We ran HSE06@PBE on the (10-10) surface of AgCl (space group P63mc) (10.9 Å film) and found that its electron affinity is 4.72 eV. Measurements on AgCl (Fm-3m) find an electron affinity of 3 eV.
We ran HSE06@PBE on the (010) surface of monoclinic Li2ZrO3 (space group C2/c) (9.1 Å film) and found that its electron affinity is 1.78 eV.
When the Sb₂SSeTe (010) surface (space group P2₁/m) (8.1 Å thick film) is calculated with rVV10, the ionization energy is 5.02 eV.
We ran PBE+D3(BJ) on a sheet of Bi2Sb2SeTe5 (space group P2/m) (1 layer) and found that its electron affinity is 4.38 eV.
When substitutional vanadium on the selenium site in glaserite-type K₃NaSe₂O₈ (space group P-3m1) (substituted fraction x = 1/6) is calculated with DFT (PBEsol), the net μ_spin per cell is 1 μ_B and the maximum local spin moment is 0.333 μ_B.
When AlFeCo₂ (space group P4/mmm) is calculated with DFT (PBEsol), the a-axis length is 3.955 angstrom and the unit-cell edge length c is 2.870 angstrom.
When MnCoF4 (space group Cmmm) is calculated with r2SCAN meta-GGA (remark: not the ground state; doubtful: it includes the strain energy of another functional's geometry), the E_form is -2.57 eV per atom.
We ran DFT (PBEsol) on PtPdSi₂ (space group Pmn2₁) and found that its a-axis length is 3.533 angstrom, its b-axis length is 5.573 angstrom, its unit-cell edge length c is 6.003 angstrom, its calculated density is 10.05 g cm⁻³, its ⟨dNN⟩ is 2.429 angstrom and its shortest interatomic distance is 2.422 angstrom.
We ran HSE06@PBE on a neutral nitrogen-on-aluminum antisite (N_Al) (site 3 of 3) in InGa₂Al₃N₆ (space group Pm) (cell size N_atoms = 24) and found that its calculated largest spacing between adjacent energy levels near the Fermi level is 2.034 eV and its calculated energy gap between occupied and unoccupied states is 2.034 eV.
We ran r²SCAN+D3(BJ) on HfTiS₂Se₂ (space group Pm) (remark: doubtful: the average over energy may be far from the value at the Fermi level itself, and can even change the other way) and found that its near-Fermi-level density of states (DOS, window half-width ≈ 0.4 eV) is 0.098 states/eV per atom.
When the AlBP₂ (100) surface (space group C2/m) (11.8 Å thick film) is calculated with DFT (PBEsol), the ⟨dNN⟩ is 2.006 angstrom, the film thickness measured between the outermost atomic centers is 9.962 angstrom and the shortest interatomic distance is 1.899 angstrom.
We ran DFT (PBEsol) on the (11-20) surface of Y2Ni2BiSb (space group R3m) (8.9 Å film) and found that its ⟨dNN⟩ is 2.622 angstrom, its film thickness measured between the outermost atomic centers is 7.113 angstrom and its shortest interatomic distance is 2.529 angstrom.